We ran r2SCAN+rVV10 on HfSSe/SnS2 heterobilayer (top/bottom) in AbC/CaB stacking, upper layer S-Hf-Se bottom to top (sites lettered from the bottom, anions in capitals, strained to a common lattice) (remark: not checked against measurements) and found that its relative energy with respect to AbC AbC stacking is 74.10 meV per unit cell, its van der Waals gap (distance between facing atomic planes) is 3.679 angstrom and its electrostatic potential difference (vacuum above minus vacuum below) is -113.6 mV.
We ran optB86b-vdW on a parallel bilayer of CdI2-type ZnBr2 on ZrS2 in AbC CaB stacking (sites lettered from the bottom, anions in capitals, strained to a common lattice) (remark: not checked against measurements; sensitive to the choice of valence shells) and found that its relative energy with respect to AbC AbC stacking is 64.04 meV per unit cell and its van der Waals gap (distance between facing atomic planes) is 3.631 angstrom.